Computed values

Si(OEt)4 adsorbed on fluorinated monoclinic ZrO2(-111), with 18.0 F per nm², intact molecule, surface coverage 0.75 nm^-2; r2SCAN+rVV10 (remark: the surface is metastable, as it has a lower form; a bond of the surface opens); surface distortion energy: 1.98 eV; deformation energy of the adsorbate: 0.52 eV; E$_{int}$ between the deformed adsorbate and surface: -4.12 eV; nonlocal dispersion component of E$_{ads}$: -0.34 eV
Pt, Vac$_{Pt}$–Mg$_{Pt}$, in the lowest-lying minimum on its diffusion path; DFT (PBEsol) (remark: a rival form or path lies close; this method missed its lab check); relaxation volume: -7.1 Å³
a-HfO$_2$ (6.7 OH/nm²), surface O atom (bonded to 2 Hf, and to Mo of the adsorbate; 1.7 Å below the adsorbate-free surface's top heavy atom) beside intact adsorbed MoOCl4, adsorbed at an areal density of 0.84/nm²; r2SCAN+rVV10 (remark: one small patch, and a learned potential made the glass; at best metastable, as a reacted form is lower; a bond of the surface opens); minimum O–Hf bond length: 2.20 Å; O-Hf bond length (max): 2.39 Å; distance from surface O to the bonded Mo atom of the adsorbate: 1.84 Å
gaseous TaCl4(OSiH3), name: tetrachloro(siloxo)tantalum; binary-encounter-Bethe (BEB) theory on Hartree-Fock orbitals with an ωB97M-V threshold (remark: not checked against measurements; Hartree-Fock's electronic state may differ from DFT's); total electron-impact ionization cross section at 12 eV: 0.116 Å²; total electron-impact ionization cross section at 15 eV: 1.74 Å²; total electron-impact ionization cross section at 20 eV: 6.65 Å²; total electron-impact ionization cross section at 30 eV: 13.5 Å²; total electron-impact ionization cross section at 50 eV: 19.1 Å²; total electron-impact ionization cross section at 70 eV: 20.2 Å²
α-quartz SiO2(10-10) with 7.6 vicinal silanols per nm², etch step (*O)3Si(OH) + HF(g) + NH3(g) → (*O)2SiF(OH) + *OH + NH3(g) (HF breaking the Si-O back bond, with NH3 as the proton's relay), simulation cell of 1.31 nm²; transition-state theory on HSE06-D3(BJ)//r2SCAN+rVV10 (remark: r2SCAN+rVV10 missed its lab check on barriers; the products lie above the transition state); decadic logarithm of the barrier-crossing rate constant in s⁻¹ from the adsorbed state at 25 °C: -14.6; decadic logarithm of the barrier-crossing rate constant in s⁻¹ from the adsorbed state at 250 °C: -3.2; decadic logarithm of the barrier-crossing rate constant in s⁻¹ from the adsorbed state at 600 °C: 2.9
InGaZnO$_4$ in a low-density amorphous state at 5.24 g/cm³, O atom (neighbours Zn at 2.03 Å (which has 4 O), Zn at 2.05 Å (4 O), In at 2.16 Å (5 O), In at 2.26 Å (5 O); 2.39 Å from the defect) at interstitial H (charge 0; as H on metal; nearest metals Zn at 1.7 Å, Zn at 1.8 Å, In at 3.0 Å, Zn at 3.1 Å and Ga at 3.5 Å); HSE06 on r2SCAN geometries (remark: a learned potential made the glass; the structure isn't a minimum in HSE06; this form is never the stable one in HSE06); one-third of the trace of the ¹⁷O hyperfine tensor: -37.9 MHz; ¹⁷O hyperfine coupling A$_{xx}$ (smallest-magnitude principal value): -14.5 MHz; intermediate-magnitude principal component of the oxygen-17 hyperfine interaction: -14.8 MHz; largest-magnitude principal value of the ¹⁷O hyperfine tensor: -84.4 MHz
β-Si$_3$N$_4$(0001) surface with 6.0 NH$_2$ and 6.0 NH groups per nm², etch step (*N)SiF3 + H2O(g) → *NH + SiF3(OH)(g) (H2O breaking the last Si-N back bond; once the site has reacted with 2 HF; the site also has a dative bond), surface area of 1.50 nm² per cell; ωB97M-V//r2SCAN+rVV10 with a CCSD(T) cluster correction (remark: r2SCAN+rVV10 missed its lab check on barriers; the reference surface relaxed to a lower form); energy barrier from the adsorbed state: 1.25 eV; apparent activation barrier relative to the separated reactants: 0.74 eV; reverse barrier height referenced to the adsorbed products: 1.73 eV
gaseous SbEt, name: ethylantimony; ωB97M-V//ωB97X-D3(BJ); Sb 5p character of the excess-electron orbital in the relaxed anion: 96 %; r$_{rms}$ of the extra electron's orbital in the relaxed anion: 2.1 Å
chlorine substituting for oxygen in amorphous indium gallium zinc oxide (In:Ga:Zn = 2:3:1), O site with bonds to Ga (1.84, 1.87 Å) and In (2.07 Å) before defect formation, ε$_F$ at the CBM, μ = ½E(Cl$_2$) and ½E(O$_2$); HSE06 hybrid DFT (remark: a learned potential made the glass; not checked against measurements; one site in one model; the ion has left its site, so it's more like an interstitial near a neutral vacancy; includes a lasting rearrangement of the glass); E^f (q = -1): 3.36 eV
interstitial H near the interface of amorphous HfO2 on amorphous InGa3Zn2O8, 3.4 Å into the amorphous HfO2 from interface 2, bonded to 1 O at charge +1, bonded to 2 Hf at charge -1; HISS (remark: one site in one model; shallow levels aren't counted); equilibrium charge state over the entire bandgap of amorphous InGa$_3$Zn$_2$O$_8$: 1 e
amorphous Ga$_2$O$_3$ (a-Ga$_2$O$_3$), O atom (bonded to 3 Ga; 2.59 Å from the defect) at interstitial H (charge -1; as H on metal; nearest metals Ga at 1.5 Å, Ga at 1.9 Å, Ga at 2.9 Å, Ga at 3.2 Å and Ga at 3.3 Å); HSE06 on r2SCAN geometries (remark: such values missed their lab check; a learned potential made the glass; usually not the lowest form at this charge); ¹⁷O quadrupole coupling C_Q (eQV_zz/h): 5.54 MHz
diamond cubic Si (space group Fd-3m), Al on Si's site next to a vacancy of Si, net spin 0 μB at charge +1 and 1 μB at charge 0; r2SCAN meta-GGA (remark: such energies were too low in their lab check); vertical emission energy for radiative electron capture at charge state +1: 0.73 eV
the reaction cyclo[CCH(O)CH2CH2CHCHCH2CH2]* → cyclo[CCH(O)CH2CH2CCHCH2CH2]* + H* on Ir(111); rev-vdW-DF2 (remark: this method missed its lab check); intrinsic activation energy of the surface step, from the adsorbed reactant: 0.04 eV
gaseous TeBr2, name: tellurium dibromide; ωB97M-V//ωB97X-D3(BJ); change in cation energy upon geometry optimization from the neutral structure: -0.06 eV; E(anion, optimized) − E(anion, neutral geometry): -1.51 eV
single gas-phase pair of neutral Kr and Re atoms, most stable electronic state found; scalar-relativistic r2SCAN; energy difference ΔE between the second-lowest and lowest electronic configurations found at a separation of 1.5 Å: 0.54 eV; energy difference ΔE between the second-lowest and lowest electronic configurations found at a separation of 1.6 Å: 0.58 eV; energy difference ΔE between the second-lowest and lowest electronic configurations found at a separation of 1.8 Å: 0.22 eV; energy difference ΔE between the second-lowest and lowest electronic configurations found at a separation of 2 Å: 0.24 eV; energy difference ΔE between the second-lowest and lowest electronic configurations found at a separation of 2.2 Å: 0.74 eV; energy difference ΔE between the second-lowest and lowest electronic configurations found at a separation of 2.4 Å: 0.78 eV
electron-impact ion-pair formation from gas-phase MoF$_2$Cl$_3$ giving MoFCl$_3$⁺ and F⁻; r2SCAN-D4//ωB97X-D3(BJ) (remark: not checked against measurements); thermochemical threshold E$_{th}$(0 K): 9.27 eV
thermal ALD of RhSi on silicon-terminated RhSi(011) (MnP structure type, b < a < c) with RhCl3 as the precursor followed by Si3H8 as the co-reactant, doses: 10 Pa for 2 s then 100 Pa for 10 s, with 5 s purges; a mean-field microkinetic model on optB88-vdW//rev-vdW-DF2 (worse than guessing on published processes) (remark: this model missed its lab check; growth from the precursor alone may be false; some by-products' volatility is assumed; saturation is unsure, as dense layers rebuild the surface; unlimited, CVD-like growth from an endless supply of gas); net growth per cycle of rhodium at a deposition temperature of 300 °C: 700 atoms/nm²; net growth per cycle of silicon at a deposition temperature of 300 °C: 940 atoms/nm²; net growth per cycle of rhodium at a deposition temperature of 400 °C: 18000 atoms/nm²; net growth per cycle of silicon at a deposition temperature of 400 °C: 19000 atoms/nm²
Zr-substituted perovskite BaTiO$_3$ (6 Zr on Ti sites per 8 formula units), one special quasirandom structure relaxed to zero stress, space group P4mm, pseudocubic a ≤ b ≤ c; PBEsol on r2SCAN+rVV10 geometries (remark: not checked against measurements; its symmetry isn't settled); site-averaged aa component of the Ti Born effective charge tensor: 6.06 e; average Born effective charge of Ti along the b axis: 6.06 e; average Born effective charge of Ti along the c axis: 4.93 e; site-averaged aa component of the O Born effective charge tensor: -3.00 e; average Born effective charge of O along the b axis: -3.00 e; average Born effective charge of O along the c axis: -2.87 e
amorphous In-Ga-Zn oxide (In:Ga:Zn = 2:1:1), O atom (bonded to 2 In and 1 Ga; 3.55 Å from the defect) at an O vacancy holding one H (charge +1; as H on metal; the missing O was bonded to 4 In; nearest metals In at 2.0 Å, In at 2.3 Å, In at 2.5 Å, In at 2.7 Å and In at 3.6 Å); HSE06 on r2SCAN geometries (remark: such values missed their lab check; a learned potential made the glass); ¹⁷O quadrupole coupling C_Q (eQV_zz/h): 4.95 MHz
CH$_2$CH(a) → CH$_2$(a) + CH(a), RhAl(110), Al/Rh termination; harmonic transition-state theory on rev-vdW-DF2 (remark: this method missed its lab check on barriers; the saddle has no imaginary mode on a rigid slab); log₁₀ of the forward rate constant k$_f$ (s⁻¹) at 200 °C: -3.0; log₁₀ of the forward rate constant k$_f$ (s⁻¹) at 300 °C: -0.2; log₁₀ of the forward rate constant k$_f$ (s⁻¹) at 400 °C: 1.9; log₁₀(k_−1/s⁻¹), reverse step, per site with θ = 1 for each reacting adsorbate, T = 300 °C: 7.9
gas-phase reaction of RhCl3 with SiH4 giving the oxidative-addition product RhH(SiH3)Cl3; r2SCAN-D4//ωB97X-D3(BJ) (remark: the same calculation in ωB97M-V missed its lab check on transition metals' reaction enthalpies; a ground state's spin is unsure; a species has a lower, rearranged form; the bond is only partly broken in the product); Δ$_r$H(298 K): -89.4 kJ mol⁻¹
Cl⁻ production by DEA to gas-phase AuCl(C$_2$H$_4$) with Au(C$_2$H$_4$) as the neutral fragment; CCSD(T)//ωB97X-D3(BJ) (remark: not checked against measurements); thermochemical threshold E$_{th}$(0 K): 0.92 eV
wet chemical oxidation of the Si-Si bond of SiH$_2$(OH)-Si(OH)$_3$ (Si cluster model) with aqueous H$_2$O$_2$, 1 M etchant, +3 explicit H2O, multi-step oxidation; ωB97M-V/SMD//B3LYP-D4 (remark: this method missed its lab check); Gibbs free energy of association of the separated reactants into the reactant complex at 25 °C: 15.3 kJ mol⁻¹; Gibbs energy of the addition intermediate at 25 °C measured from the isolated reactants: 77.8 kJ mol⁻¹; Gibbs energy at 25 °C of the second activated complex (formation of Si–O, scission of Si–Si and O–O, transfer of hydrogen) taking the separated reactants as zero: 86.3 kJ mol⁻¹; relative free energy of the product complex (PC) at 25 °C, with the sum of the isolated reactants set to zero: -575.9 kJ mol⁻¹
gas-phase dissociative electron attachment e⁻ + Sn(allyl) → Sn⁻ + allyl; CCSD(T)//ωB97X-D3(BJ) (remark: not checked against measurements); thermochemical threshold E$_{th}$(0 K): 0.80 eV
fluorite CoSi$_2$ Σ11 (113)[1$\bar{1}$0] symmetric tilt boundary with C replacing Si, 2.13 at/nm² of solute; r2SCAN + Landauer transport (remark: this method missed its lab check on pure metals' clean boundaries); solute-induced increase in specific grain boundary resistance: 0.14 fΩ m²; areal resistance: 2.11 fΩ m²; average electron reflection coefficient: 62.8 %; areal Landauer conductance: 0.2984 ×10¹⁵ S/m²
gaseous Ni(EtCp)2; r2SCAN-D4//PBE0-D3(BJ); relative energy of the broken-symmetry singlet (triplet = 0): 32.8 kJ mol⁻¹
second intermediate in the aqueous cleavage of the Al-O bond of Al(OH)2(H2O)-OSi(OH)3 (a cluster model of a silicate of Al) by H3PO4, 3 further explicit waters, etchant at 1 mol/L, a path on which the metal first binds the new group; at this point: with the bond whole and a new group other than water on the metal; B3LYP-D4/C-PCM; Al(central)–O(leaving) bond length: 1.747 Å
short-circuited SrRuO$_3$/PbTiO$_3$/SrRuO$_3$ (001) capacitor with a tetragonal P4mm film and SrO-terminated electrodes, 17 cation planes thick, ending in TiO2, cubic perovskite SrRuO3 strained to fit the film, abrupt single-domain model, with Sn in place of all the outermost cations at its top interface, polarized away from the top interface; RPBE on r2SCAN+rVV10 geometries (remark: not checked against measurements; sensitive to spin; carriers spilled into the film in r2SCAN+rVV10, so barriers and fields reflect a pinned band edge, not the interface; sensitive to spin in the reference capacitor; carriers spilled into the film in r2SCAN+rVV10, so barriers and fields reflect a pinned band edge, not the interface in the reference capacitor); change in electron barrier height at the top interface relative to the stoichiometric interface: -0.15 eV
O vacancy with two H inside, in amorphous InGaZnO (cation ratio In:Ga:Zn = 3:1:2), Fermi energy set to the CBM, with respect to ½O$_2$ and ½H$_2$; HISS (remark: a learned potential made the glass; not checked against measurements); formation energy spread (1σ) over sites at charge +2: 0.49 eV; formation energy spread (1σ) over sites at charge 0: 0.41 eV
bare (0001) face of ruthenium, reaction Mo(NMe2)4 → Mo(NMe2)3* + NMe2* (Mo(NMe2)4 = tetrakis(dimethylamido)molybdenum), 1.01 nm² supercell, gas pressure 10 Pa; transition-state theory on rev-vdW-DF2//r2SCAN+rVV10 (remark: this method missed its lab check on sticking probabilities; a structure isn't fully relaxed; crowded by its periodic images; the path was followed in a higher electronic state; with estimated vibrations); lg(k/s⁻¹) for the reaction starting from the adsorbed state, 250 °C: 9.9
a-In-Zn-O (cation ratio In:Zn = 1:1), In atom (bonded to 6 O at 2.06 to 2.58 Å), non-defective cell, melt-quench realization 3; r2SCAN meta-GGA (remark: such values missed their lab check, which had only other elements; a learned potential made the glass; the sign means little, as η is near 1); nuclear quadrupole interaction constant C_Q(¹¹⁵In): 266 MHz; quadrupole asymmetry parameter η: 0.93
single gas-phase pair of neutral Rb and W atoms, lowest electronic state found, relative to the separated-atom limit; scalar-relativistic PBE0 (remark: not checked against measurements); V(r = 0.8 Å): 573.4 eV; V(r = 0.9 Å): 357.3 eV; V(r = 1 Å): 226.9 eV